Simulation summary

| Compound | Case | Functional | Remark | Result |
|---|---|---|---|---|
| gaseous Co(CO)3⁺ | triplet, cation of: tricarbonylcobalt | ωB97X-D3(BJ) | - | Hirshfeld charge on the Co atom 0.35 e; least positive Hirshfeld charge on one carbonyl ligand 0.20 e; most positive Hirshfeld charge on one carbonyl ligand 0.23 e; Hirshfeld spin population on the Co atom 1.94; lowest Hirshfeld spin population on one carbonyl ligand 0.01; highest Hirshfeld spin population on one carbonyl ligand 0.03 |
| gaseous Co(OH)⁻ | quartet, anion of: hydroxocobalt | ωB97X-D3(BJ) | - | Hirshfeld charge on the Co atom -0.57 e; Hirshfeld charge on the hydroxo ligand -0.43 e; Hirshfeld spin population on the Co atom 2.89; Hirshfeld spin population on the hydroxo ligand 0.11 |
| gaseous Co(CO)(NO)(N2)⁺ | doublet, cation of: carbonyl(dinitrogen)(nitrosyl)cobalt | ωB97X-D3(BJ) | - | Hirshfeld charge on the Co atom 0.38 e; Hirshfeld charge on the carbonyl ligand 0.21 e; Hirshfeld charge on the nitrosyl ligand 0.21 e; Hirshfeld charge on the dinitrogen ligand 0.21 e; Hirshfeld spin population on the Co atom 1.81; Hirshfeld spin population on the carbonyl ligand 0.00 |
| gaseous Co(CO)3(NO)⁺ | doublet, cation of: tricarbonyl(nitrosyl)cobalt | ωB97X-D3(BJ) | - | Hirshfeld charge on the Co atom 0.20 e; least positive Hirshfeld charge on one carbonyl ligand 0.18 e; most positive Hirshfeld charge on one carbonyl ligand 0.20 e; Hirshfeld charge on the nitrosyl ligand 0.22 e; Hirshfeld spin population on the Co atom 1.70; lowest Hirshfeld spin population on one carbonyl ligand 0.01 |
| gaseous CoCp(PH3) | name: (cyclopentadienyl)(phosphine)cobalt | ωB97X-D3(BJ) | - | Hirshfeld charge on the Co atom 0.05 e; Hirshfeld charge on the cyclopentadienyl ligand -0.20 e; Hirshfeld charge on the phosphine ligand 0.15 e; Hirshfeld spin population on the Co atom 1.86; Hirshfeld spin population on the cyclopentadienyl ligand 0.12; Hirshfeld spin population on the phosphine ligand 0.02 |
| gaseous Co(CO)2(NO)(NCMe) | name: (acetonitrile)dicarbonyl(nitrosyl)cobalt | ωB97X-D3(BJ) | - | Hirshfeld charge on the Co atom 0.02 e; Hirshfeld charge on each carbonyl ligand -0.01 e; Hirshfeld charge on the nitrosyl ligand -0.20 e; Hirshfeld charge on the acetonitrile ligand 0.20 e |
| gaseous CoF(CO)⁺ | quartet, cation of: carbonylfluorocobalt | ωB97X-D3(BJ) | - | Hirshfeld charge on the Co atom 0.87 e; Hirshfeld charge on the F atom -0.22 e; Hirshfeld charge on the carbonyl ligand 0.35 e; Hirshfeld spin population on the Co atom 2.77; Hirshfeld spin population on the F atom 0.20; Hirshfeld spin population on the carbonyl ligand 0.03 |
| gaseous CoO2⁺ | triplet, rearranged, cation of: cobalt dioxide | ωB97X-D3(BJ) | lacks the spin-orbit correction | Hirshfeld charge on the Co atom 0.96 e; Hirshfeld charge on each O atom 0.02 e; Hirshfeld spin population on the Co atom 2.46; Hirshfeld spin population on each O atom -0.23 |
| gaseous CoF(CO)3 | name: tricarbonylfluorocobalt | ωB97X-D3(BJ) | a ground state's spin is unsure | Hirshfeld charge on the Co atom 0.14 e; Hirshfeld charge on the F atom -0.36 e; Hirshfeld charge on each carbonyl ligand 0.07 e; Hirshfeld spin population on the Co atom 1.89; Hirshfeld spin population on the F atom 0.13; Hirshfeld spin population on each carbonyl ligand -0.01 |
| gaseous CoCl2(tmeda)⁺ | quintet, cation of: dichloro(tetramethylethylenediamine)cobalt | ωB97X-D3(BJ) | - | Hirshfeld charge on the Co atom 0.42 e; Hirshfeld charge on each Cl atom -0.10 e; Hirshfeld charge on the tetramethylethylenediamine ligand 0.79 e; Hirshfeld spin population on the Co atom 2.95; Hirshfeld spin population on each Cl atom 0.37; Hirshfeld spin population on the tetramethylethylenediamine ligand 0.32 |
| gaseous Co(CO)2(NO)(N2)⁻ | doublet, in loosely held pieces, anion of: dicarbonyl(dinitrogen)(nitrosyl)cobalt | ωB97X-D3(BJ) | - | Hirshfeld charge on the Co atom -0.13 e; Hirshfeld spin population on the Co atom -0.75 |
| gaseous Co(NH2)2 | name: diamidocobalt | ωB97X-D3(BJ) | - | Hirshfeld charge on the Co atom 0.47 e; Hirshfeld charge on each amido ligand -0.23 e; Hirshfeld spin population on the Co atom 2.68; Hirshfeld spin population on each amido ligand 0.16 |
| gaseous CoCp(CO)(N2)⁺ | doublet, cation of: carbonyl(cyclopentadienyl)(dinitrogen)cobalt | ωB97X-D3(BJ) | - | Hirshfeld charge on the Co atom 0.22 e; Hirshfeld charge on the cyclopentadienyl ligand 0.39 e; Hirshfeld charge on the carbonyl ligand 0.19 e; Hirshfeld charge on the dinitrogen ligand 0.19 e; Hirshfeld spin population on the Co atom 1.00; Hirshfeld spin population on the cyclopentadienyl ligand -0.02 |